Calculated properties

PBEsol on r²SCAN geometries run on zirconium diboride (P6/mmm, no. 191), Co diffusion by exchange with a vacancy, occupying the Zr lattice site, associated with a missing Zr atom (remark: not checked against measurements; an upper bound; a lower path may be missing; activation energies built on it missed their lab check) finished: migration barrier within the (001) plane = 4.45 eV, E_saddle,max (solute hops) − E_min (solute–vacancy pair) = 1.57 eV
r2SCAN meta-GGA run on wurtzite AlN with Mg on 16.7% of the cation sites and Zr on 16.7% of the cation sites, (0001) film at -1% biaxial strain, one quasi-random Al32Mg8Zr8N48 cell, single domain (remark: not checked against measurements) finished: stiffness tensor element c11 = 315 GPa, stiffness tensor element c12 = 145 GPa, stiffness tensor element c13 = 120 GPa, stiffness tensor element c33 = 259 GPa, stiffness tensor element c44 = 92 GPa
r²SCAN + Landauer transport run on F in the asymmetric (10 -6 -4 1)/(8 -6 -2 -9) boundary of a 70°-misoriented hcp Ru bicrystal, minimum-energy arrangement found, solute density 3.97 atoms nm⁻² (remark: this method missed its lab check on pure metals' clean boundaries; the solute changed the boundary's structure; a lower structure may exist) finished: ΔRA relative to the clean boundary = 0.162 fΩ m², ASR (area-specific resistance) = 0.921 fΩ m², mean probability of electron backscattering into the (10 -6 -4 1) grain for incidence from that grain = 56.6 %, mean probability of electron backscattering into the (8 -6 -2 -9) grain for incidence from that grain = 61.8 %, specific Landauer conductance (per unit area) = 0.6431 ×10¹⁵ S/m²
r²SCAN+rVV10 run on ZrF4 bulk phase (C2/c), etch reaction ZrF4(s) + HBr(g) → ZrF3Br(g) + HF(g) finished: overall reaction energy, normalized per atom removed = 2.77 eV
DFT (PBEsol) run on an NbOI2-type monolayer of NbOCl2, relaxed from a polar start (remark: the same calculation in r2SCAN+rVV10 missed its lab check) finished: polar displacement of the metals along the metal-oxygen chain axis = 0.115 Å
PBEsol ΔSCF on r²SCAN+rVV10 geometries run on clean (001) face of TiSi2 in the C54 structure, N atom (bonded to 2 C and Si, and to Ti of the surface) of intact adsorbed SiMe3(NMe2), areal coverage of 0.64 per square nanometer (remark: its lab check passed, but had no case like this; the thin slab distorts; the surface is metastable, as it has a lower form; a bond of the surface opens) finished: Fermi-referenced N 1s XPS binding energy calibrated to a single measured peak = 399.96 eV
PBE0-D3(BJ)//ωB97X-D3(BJ) run on the reactant complex of the gas-phase ligand exchange TaF5 + SiH(CH3)3 → TaHF4 + SiF(CH3)3, singlet (remark: not checked against measurements) finished: enthalpy at 298 K with respect to the infinitely separated reactants = -43.4 kJ/mol
PW6B95-D3(BJ)//ωB97X-D3(BJ) run on formation of SiHCl2SiHCl2 from SiH2Cl2 and SiCl2 via gas-phase insertion (remark: the same calculation in ωB97M-V missed its lab check on activation energies) finished: enthalpy of the singlet transition state relative to the separated reactants at 298 K = 60.6 kJ/mol